Calculations on As2Sr [P21/m] with r²SCAN+rVV10 yield an average QTAIM charge of Sr of 1.39 e and an average QTAIM charge of As of -0.70 e.
Calculations on Ba8Bi5Te [I-4] with r²SCAN+rVV10 yield a mean Bader basin volume V_Bader of Ba of 31.2 Å³, a mean Bader basin volume V_Bader of Bi of 57.5 Å³ and a mean Bader basin volume V_Bader of Te of 53.6 Å³.
With r²SCAN+rVV10, we obtain for RbSr2USe5 [Immm] a largest local spin moment inside an integration sphere of 1.26 Bohr magnetons.
Calculations on CaCe2K3O6 [C2/m] with r²SCAN+U yield an elastic constant C44 of 30.8 GPa, an elastic constant C55 of 31.0 GPa, an elastic constant C66 of 52.9 GPa, an elastic constant C15 of -1.0 GPa, an elastic constant C25 of 1.5 GPa and an elastic constant C35 of 0.4 GPa.